Computed values

crystal, symmetry, functional, remark, result
FrK2NbO4 (francium potassium niobium oxide), "I-42m, No. 121", PBEsol, -, min. optical phonon freq. at Γ (imag. as negative) 51.03 cm-1; average ε∞ 2.958; isotropically averaged refractive index n(λ → ∞) 1.720; optical anisotropy Δn (ne − no) -0.009
ordered Mg0.4Cd0.6S0.2Te0.8, "Imm2, No. 44", PBEsol, -, min. optical phonon freq. at Γ (imag. as negative) 27.03 cm-1
IrCo4Pt, P-3m1, PBEsol, -, min. optical phonon freq. at Γ (imag. as negative) 54.20 cm-1
La2RuCo3 intermetallic, "P63/mmc, No. 194", PBEsol, -, min. optical phonon freq. at Γ (imag. as negative) 57.70 cm-1
Fr2Se, Fm-3m, GAM, -, min. optical phonon freq. at Γ (imag. as negative) 42.54 cm-1; optical anisotropy Δn (ne − no) 0.000
WAlN2 (tungsten aluminum nitride), "P3m1, No. 156", PET-OMAD-S (machine-learned potential), -, min. optical phonon freq. at Γ (imag. as negative) 60.99 cm-1
Fe5CoNi4 intermetallic, "P4/m, No. 83", SevenNet-l3i5 (machine-learned potential), doubtful: it relaxed to a cell whose proportions differ from the given one's by over 8%, min. optical phonon freq. at Γ (imag. as negative) 126.7 cm-1
ZrTiSb2, P21, PET-OMat-S (machine-learned potential), -, min. optical phonon freq. at Γ (imag. as negative) 94.64 cm-1